| compound | symmetry | theory | volume V after geometry optimisation with a machine-learned force field [Å^3/atom] | E$_{f}$ (MLIP energies, MLIP-relaxed geometries) [eV per atom] | ML-potential decomposition energy (negative if stable, all structures relaxed with the same potential) [meV per atom] |
|---|---|---|---|---|---|
| NaZnN | Pmn21 | the learned potential PET-MAD, at its own relaxed structure and not DFT's | 14.00 | -0.159 | -42 |